{"compound": "C14H18Br2At2N2", "space_group": "P-1, #2", "system": "at 4.5 GPa", "method": "PBEsol", "electron effective mass [m_e]": 3.27}
{"compound": "C4H7BrINTe2", "space_group": "Cc, #9", "system": "+2% uniaxial strain along [001], other dimensions held", "method": "r²SCAN", "remark": "doubtful: a control may not isolate what it is meant to, or may not be quite as described", "electron effective mass [m_e]": 2.85}
{"compound": "C4H4I2ZnN2", "space_group": "C2/c", "system": "on the lattice of C4H4I2HgN2", "method": "LDA", "electron effective mass [m_e]": 2.49}
{"compound": "C24H16F4I2N2", "space_group": "P-1, #2", "system": "-1.2% uniaxial strain along [010]", "method": "HSE06+D3(BJ)", "remark": "doubtful: the cells may differ in a second way, such as a distortion that only some of them made, so their differences needn't come from the stated change", "electron effective mass [m_e]": 3.97}
{"compound": "Ga3AlBN5", "space_group": "R3m, #160", "method": "LDA", "electron effective mass [m_e]": 0.29}
{"compound": "ordered Cs3OCl0.5Br0.5", "space_group": "Cmmm, #65", "method": "TASK", "electron effective mass [m_e]": 0.43}
{"compound": "SbScO3", "space_group": "R3m", "method": "PBEsol", "electron effective mass [m_e]": 0.59}
{"compound": "ordered Mg0.8Zn0.2S", "space_group": "R3m, #160", "system": "+1.5% uniaxial strain along [11-20]", "method": "PBEsol", "electron effective mass [m_e]": 0.23}